First-principles data

We ran DFT (r2SCAN) on Pd$_6$ZrSc (No. 123) and found that its density is 10.17 g/cm³, its decomposition energy ΔE$_d$ (compound minus competing phases) is -5 meV/atom, its E$_{coh}$ is 5.17 eV atom⁻¹ and its total DOS at the Fermi energy is 0.21 per eV per atom.

When MgCuF$_4$ (No. 65) is calculated with r2SCAN+U, the density is 4.01 g/cm³ and the decomposition energy ΔE$_d$ (compound minus competing phases) is 37 meV/atom.

When MnCoGe (Pnma) is calculated with DFT (r2SCAN), the density is 7.96 g/cm³, the decomposition energy ΔE$_d$ (compound minus competing phases) is 21 meV/atom, the E$_{coh}$ is 4.17 eV atom⁻¹ and the total DOS at the Fermi energy is 0.16 per eV per atom.

When cubic perovskite RuBaO$_3$ (No. 221) is calculated with DFT (r2SCAN), the density is 7.35 g/cm³, the decomposition energy ΔE$_d$ (compound minus competing phases) is 31 meV/atom, the E$_{coh}$ is 5.39 eV atom⁻¹ and the total DOS at the Fermi energy is 0.25 per eV per atom.